Calculations on the etch step (*Ge)SiF3 + *Ge-F → *Ge + *Ge + SiF4(g) (SiF4 leaving, with a neighbour's F; once the site has reacted with 2 F2; Ge in place of three of the site's Si neighbours) on Si(100)-(2×1):F with one F on each dimer atom (surface unit cell of 1.18 nm²) with transition-state theory on r²SCAN+rVV10 (remark: this method missed its lab check on barriers) yield a log10 of the rate constant of crossing the barrier in s⁻¹ (25 °C) of 3.1, a log10 of the rate constant of crossing the barrier in s⁻¹ (250 °C) of 7.4 and a log10 of the rate constant of crossing the barrier in s⁻¹ (600 °C) of 9.6.
With transition-state theory on rev-vdW-DF2//r²SCAN+rVV10, we obtain for the reaction H* + H* → H2(g) (recombinative desorption) at two bonded surface atoms (Si-H and C-H) on H-covered (11-20) surface of 4H-SiC (surface cell area 1.07 nm²) (remark: r2SCAN+rVV10 missed its lab check on barriers) a log10 of the rate constant of crossing the barrier in s⁻¹ (1100 °C) of 1.6, a log10 of the rate constant of crossing the barrier in s⁻¹ (1350 °C) of 3.5 and a log10 of the rate constant of crossing the barrier in s⁻¹ (1600 °C) of 4.9.
With transition-state theory on r²SCAN+rVV10, we obtain for the reaction O-AlMe(OiPr)* → O-AlHMe* + Me2C=O (β-hydride elimination; following O-H* + AlMe2(OiPr) → O-AlMe(OiPr)* + CH4; the grafted Al is bonded to one O and one OH of the surface) on hydroxylated α-Al2O3(0001), with 15.3 bridging OH per nm² (1.37 nm² cell) (remark: not checked against measurements; a lower path may exist; the products lie above the transition state) a log10 of the rate constant of crossing the barrier in s⁻¹ (100 °C) of -15.9, a log10 of the rate constant of crossing the barrier in s⁻¹ (200 °C) of -9.7, a log10 of the rate constant of crossing the barrier in s⁻¹ (300 °C) of -5.6 and a log10 of the rate constant of crossing the barrier in s⁻¹ (400 °C) of -2.7.
With transition-state theory on HSE06-D3(BJ)//r²SCAN+rVV10, we obtain for the etch step (*Ge)2(*GeH)GeH + HF(g) + H2O(g) → (*Ge)(*GeH)GeHF + *GeH + H2O(g) (HF breaking the Ge-Ge back bond, with H2O as the proton's relay) on Ge(100)-(2×1), with one H on each dimer atom (1.28 nm² cell) (remark: r2SCAN+rVV10 missed its lab check on barriers) a log10 of the rate constant of crossing the barrier in s⁻¹ (from the adsorbed state, 25 °C) of -19.1, a log10 of the rate constant of crossing the barrier in s⁻¹ (from the adsorbed state, 250 °C) of -5.8 and a log10 of the rate constant of crossing the barrier in s⁻¹ (from the adsorbed state, 600 °C) of 1.2.
Calculations on the reaction SiHCl3(g) → SiHCl2* + Cl* (dissociative adsorption) at two neighbouring rebonded atoms at a step's foot (bare Ge and bare Ge) on otherwise H-covered Si(001)-2×1 with rebonded SB steps (4.73 nm² cell) with transition-state theory on HSE06-D3(BJ)//r²SCAN+rVV10 (remark: r2SCAN+rVV10 missed its lab check on barriers) yield a log10 of the rate constant of crossing the barrier in s⁻¹ (from the adsorbed state, 800 °C) of 11.0 and a log10 of the rate constant of crossing the barrier in s⁻¹ (from the adsorbed state, 1000 °C) of 11.1.
With transition-state theory on RPBE//r²SCAN+rVV10, we obtain for the reaction H* + H* → H2(g) (recombinative desorption) at neighbouring atoms of two dimers in one row (Si-H and Ge-H) on H-terminated Si0.75Ge0.25(001)-(2×1), pseudomorphically strained to Si (−1.0%) (surface cell area 2.36 nm²) (remark: r2SCAN+rVV10 missed its lab check on barriers; one random arrangement of the alloy) a log10 of the rate constant of crossing the barrier in s⁻¹ (400 °C) of 1.2, a log10 of the rate constant of crossing the barrier in s⁻¹ (600 °C) of 4.2, a log10 of the rate constant of crossing the barrier in s⁻¹ (800 °C) of 6.2 and a log10 of the rate constant of crossing the barrier in s⁻¹ (1000 °C) of 7.5.
Calculations on the etch step *WF3 + *F → WF4(g) (the W is an adatom, and takes F from the terrace) on W(110) whose terrace holds 8.0 F atoms per nm² (surface unit cell of 1.13 nm²) with transition-state theory on RPBE//r²SCAN+rVV10 (remark: not checked against measurements; a higher saddle may lie on the way; the products lie above the transition state) yield a log10 of the rate constant of crossing the barrier in s⁻¹ (25 °C) of -3.6, a log10 of the rate constant of crossing the barrier in s⁻¹ (250 °C) of 3.5 and a log10 of the rate constant of crossing the barrier in s⁻¹ (600 °C) of 7.2.
With transition-state theory on HSE06-D3(BJ)//r²SCAN+rVV10 with a ωB97M-V cluster correction, we obtain for the reaction SiH2Cl2(g) → SiH2Cl* + Cl* (dissociative adsorption) at the two atoms of one dimer (bare Si and bare Si) on otherwise H-covered Si(001)-2×1, with one Ga atom in the nearest like top site that isn't bonded to the site (no H on Ga, 2.36 nm² cell) (remark: r2SCAN+rVV10 missed its lab check on barriers) a log10 of the rate constant of crossing the barrier in s⁻¹ (from the adsorbed state, 800 °C) of 11.2 and a log10 of the rate constant of crossing the barrier in s⁻¹ (from the adsorbed state, 1000 °C) of 11.3.
With transition-state theory on HSE06-D3(BJ)//r²SCAN+rVV10, we obtain for the reaction Ga(CH3)2* + H* → GaCH3* + CH4(g) (elimination from an adsorbed fragment; the group's CH3 leaves with the other site's H) at two bonded surface atoms (Ga-H and N-Ga(CH3)2) on GaN (10-10) surface, otherwise clean (surface cell area 1.32 nm²) (remark: not checked against measurements) a log10 of the rate constant of crossing the barrier in s⁻¹ (700 °C) of 1.4, a log10 of the rate constant of crossing the barrier in s⁻¹ (900 °C) of 3.5 and a log10 of the rate constant of crossing the barrier in s⁻¹ (1100 °C) of 5.0.
Calculations on the etch step *AlF + *F → AlF2(g) (the Al is an adatom, and takes F from the terrace) on (110) RuAl with 9.0 F nm⁻² on its terrace (surface unit cell of 1.00 nm²) with transition-state theory on rev-vdW-DF2//r²SCAN+rVV10 (remark: not checked against measurements; its electronic state is in doubt; r2SCAN+rVV10's magnetism here may be an artefact; the products lie above the transition state) yield a log10 of the rate constant of crossing the barrier in s⁻¹ (from the start of the path, 25 °C) of 11.6, a log10 of the rate constant of crossing the barrier in s⁻¹ (from the start of the path, 250 °C) of 12.1 and a log10 of the rate constant of crossing the barrier in s⁻¹ (from the start of the path, 600 °C) of 12.3.
With transition-state theory on r²SCAN+rVV10, we obtain for the etch step (*NH)2(*O)Si(OH) + HF(g) + H2O(g) → (*NH)(*O)SiF(OH) + *NH2 + H2O(g) (HF breaking the Si-N back bond, with H2O as the proton's relay) on amorphous Si2N2O surface with 1.7 NH2/nm², 3.4 OH/nm² and 3.4 NH/nm² (site: Si, initial bonds: O 1.62 Å, O 1.66 Å, N 1.70 Å, N 1.73 Å, bond broken: 1.73 Å, cell area: 1.18 nm²) (remark: this method missed its lab check on barriers; its edge-sharing tetrahedra may be unusually reactive; one patch of a glass that a learned potential made; one site of one small amorphous model; the surface is metastable, as it has a lower form) a log10 of the rate constant of crossing the barrier in s⁻¹ (from the adsorbed state, 25 °C) of -5.5, a log10 of the rate constant of crossing the barrier in s⁻¹ (from the adsorbed state, 250 °C) of 1.6 and a log10 of the rate constant of crossing the barrier in s⁻¹ (from the adsorbed state, 600 °C) of 5.3.
With transition-state theory on r²SCAN+rVV10, we obtain for the reaction N-H* + W(NtBu)2(NMe2)2 → N-W(NtBu)2(NMe2)* + HNMe2 (first ligand exchange) on β-Si3N4(0001) terminated with 6.0 NH2 and 6.0 NH groups per nm² (surface cell area 1.50 nm²) (remark: this method missed its lab check on barriers) a log10 of the rate constant of crossing the barrier in s⁻¹ (from the adsorbed state, 100 °C) of 1.8, a log10 of the rate constant of crossing the barrier in s⁻¹ (from the adsorbed state, 200 °C) of 4.1, a log10 of the rate constant of crossing the barrier in s⁻¹ (from the adsorbed state, 300 °C) of 5.5 and a log10 of the rate constant of crossing the barrier in s⁻¹ (from the adsorbed state, 400 °C) of 6.6.
Calculations on the reaction Me* + H* → CH4 (ligand's removal by adsorbed hydrogen; following CH4 → Me* + H*) on bare Mo(110) (1.12 nm² cell) with transition-state theory on r²SCAN+rVV10 (remark: not checked against measurements; a higher saddle may lie on the way) yield a log10 of the rate constant of crossing the barrier in s⁻¹ (100 °C) of -7.8, a log10 of the rate constant of crossing the barrier in s⁻¹ (200 °C) of -3.2, a log10 of the rate constant of crossing the barrier in s⁻¹ (300 °C) of -0.2 and a log10 of the rate constant of crossing the barrier in s⁻¹ (400 °C) of 2.0.
Calculations on the reaction Al-O-H* + Hf(NMe2)4 → Al-O-Hf(NMe2)3* + HNMe2 (next cycle's ligand exchange; following O-H* + AlMe3 → O-AlMe2* + CH4 and then O-AlMe2* + H2O → O-AlMe(OH)* + CH4 and then O-AlMe(OH)* + H2O → O-Al(OH)2* + CH4; the grafted Al is bonded to one O and one OH of the surface) on α-cristobalite SiO2(101) with single silanols (one OH per surface Si) at 4.9 per nm² (surface cell area 1.63 nm²) with transition-state theory on HSE06-D3(BJ)//r²SCAN+rVV10 (remark: r2SCAN+rVV10 missed its lab check on barriers; a barrierless path may exist; a higher saddle may lie on the way; a lower path may exist; other bonds change too; the products lie above the transition state) yield a log10 of the rate constant of crossing the barrier in s⁻¹ (from the adsorbed state, 100 °C) of 4.6, a log10 of the rate constant of crossing the barrier in s⁻¹ (from the adsorbed state, 200 °C) of 6.4, a log10 of the rate constant of crossing the barrier in s⁻¹ (from the adsorbed state, 300 °C) of 7.5 and a log10 of the rate constant of crossing the barrier in s⁻¹ (from the adsorbed state, 400 °C) of 8.3.
With transition-state theory on HSE06-D3(BJ)//r²SCAN+rVV10, we obtain for the reaction CH3* + H* → CH4(g) (recombinative desorption) at two bonded surface atoms (Ga-CH3 and As-H) on Al0.5Ga0.5As (110) surface, otherwise clean (surface cell area 1.36 nm²) (remark: r2SCAN+rVV10 missed its lab check on barriers; a higher saddle may lie on the way; one random arrangement of the alloy) a log10 of the rate constant of crossing the barrier in s⁻¹ (400 °C) of 1.2, a log10 of the rate constant of crossing the barrier in s⁻¹ (550 °C) of 3.3 and a log10 of the rate constant of crossing the barrier in s⁻¹ (700 °C) of 4.8.
Calculations on the reaction N-AlCl2* + N2H4 → N-AlCl(NHNH2)* + HCl (co-reactant's ligand exchange; following N-H* + AlCl3 → N-AlCl2* + HCl; the grafted Al is bonded to one N and two NH2 of the surface) on AlN(10-10) with full NH2 coverage of the surface Al sites and full H coverage of the surface N sites (one per site) (surface cell area 0.93 nm²) with transition-state theory on rev-vdW-DF2//r²SCAN+rVV10 (remark: r2SCAN+rVV10 missed its lab check on barriers; a higher saddle may lie on the way; the products lie above the transition state) yield a log10 of the rate constant of crossing the barrier in s⁻¹ (from the adsorbed state, 300 °C) of 4.1 and a log10 of the rate constant of crossing the barrier in s⁻¹ (from the adsorbed state, 400 °C) of 5.2.
With transition-state theory on ωB97M-V//r²SCAN+rVV10, we obtain for the reaction CH3* + H* → CH4(g) (recombinative desorption) at the two atoms of one dimer (In-CH3 and P-H) on otherwise clean mixed-dimer InP(001)-(2×4) surface (surface cell area 2.77 nm²) (remark: r2SCAN+rVV10 missed its lab check on barriers) a log10 of the rate constant of crossing the barrier in s⁻¹ (400 °C) of -0.6, a log10 of the rate constant of crossing the barrier in s⁻¹ (550 °C) of 1.8 and a log10 of the rate constant of crossing the barrier in s⁻¹ (700 °C) of 3.5.
With transition-state theory on ωB97M-V//r²SCAN+rVV10, we obtain for the reaction O-H* + O-Si(SiCl3)Cl2* → (O)2Si(SiCl3)Cl* + HCl (later ligand exchange; following O-H* + Si2Cl6 → O-Si(SiCl3)Cl2* + HCl; the grafted Si is bonded to one O of the surface; SiCl3 = trichlorosilyl) on amorphous InGaZnO4 surface with an OH density of 6.9 nm⁻² (surface cell area 1.16 nm²) (remark: r2SCAN+rVV10 missed its lab check on barriers; may be largely strain; one patch of a glass that a learned potential made) a log10 of the rate constant of crossing the barrier in s⁻¹ (100 °C) of 7.9, a log10 of the rate constant of crossing the barrier in s⁻¹ (200 °C) of 8.9, a log10 of the rate constant of crossing the barrier in s⁻¹ (300 °C) of 9.6 and a log10 of the rate constant of crossing the barrier in s⁻¹ (400 °C) of 10.0.
With transition-state theory on rev-vdW-DF2//r²SCAN+rVV10, we obtain for the etch step *ReO + *O → ReO2(g) (the Re is an adatom, and takes O from the terrace) on Re(0001) whose terrace holds 1.0 O atoms per nm² (surface unit cell of 1.05 nm²) (remark: not checked against measurements; the products lie above the transition state) a log10 of the rate constant of crossing the barrier in s⁻¹ (25 °C) of 1.9, a log10 of the rate constant of crossing the barrier in s⁻¹ (250 °C) of 6.4 and a log10 of the rate constant of crossing the barrier in s⁻¹ (600 °C) of 8.7.
With transition-state theory on rev-vdW-DF2//r²SCAN+rVV10, we obtain for the reaction OH* + aniline → NHPh* + H2O (surface group's replacement) on hydroxylated MgO(111) at a bridging OH density of 13.1 nm⁻² (surface cell area 0.91 nm²) (remark: not checked against measurements; a lower path may exist; the product isn't quite the equation's) a log10 of the rate constant of crossing the barrier in s⁻¹ (from the adsorbed state, 100 °C) of -19.1, a log10 of the rate constant of crossing the barrier in s⁻¹ (from the adsorbed state, 200 °C) of -12.5, a log10 of the rate constant of crossing the barrier in s⁻¹ (from the adsorbed state, 300 °C) of -8.1 and a log10 of the rate constant of crossing the barrier in s⁻¹ (from the adsorbed state, 400 °C) of -5.1.
Calculations on the etch step *Nb + *Cl → NbCl(g) (the Nb is an adatom, and takes Cl from the terrace) on Nb(110) whose terrace holds 0.8 Cl atoms per nm² (surface unit cell of 1.23 nm²) with transition-state theory on RPBE//r²SCAN+rVV10 (remark: not checked against measurements; its electronic state is in doubt; the products lie above the transition state; the saddle may be that of another motion) yield a log10 of the rate constant of crossing the barrier in s⁻¹ (25 °C) of 6.5, a log10 of the rate constant of crossing the barrier in s⁻¹ (250 °C) of 9.1 and a log10 of the rate constant of crossing the barrier in s⁻¹ (600 °C) of 10.5.
Calculations on the reaction Cl* + H* → HCl(g) (recombinative desorption) at the two atoms of one dimer (Si-Cl and Si-H) on otherwise clean Si(001)-2×1 with one As atom in the nearest like top site not bonded to the site (surface cell area 2.36 nm²) with transition-state theory on rev-vdW-DF2//r²SCAN+rVV10 (remark: r2SCAN+rVV10 missed its lab check on barriers; the products lie above the transition state; the saddle may be that of another motion) yield a log10 of the rate constant of crossing the barrier in s⁻¹ (400 °C) of -4.3, a log10 of the rate constant of crossing the barrier in s⁻¹ (600 °C) of 0.1, a log10 of the rate constant of crossing the barrier in s⁻¹ (800 °C) of 2.9 and a log10 of the rate constant of crossing the barrier in s⁻¹ (1000 °C) of 4.8.